DFT results

At the HSE06 level, the point defect Pd_In in D019 InTi3 (1 of 6 replaced) shows a density of states within about 0.4 eV of the Fermi level of 0.780 states/eV per atom.